orthorhombic perovskite ZrPbO3 in Pbam, substitutional Fe on the Zr site; HSE06; nearest-neighbour Fe–O distance, charge state +4 1.73 Å; Fe off-site displacement, q = +4 0.09 Å; nearest-neighbour Fe–O distance, charge state +3 1.76 Å; Fe off-site displacement, q = +3 0.09 Å; nearest-neighbour Fe–O distance, charge state -1 1.93 Å; Fe off-site displacement, q = -1 0.09 Å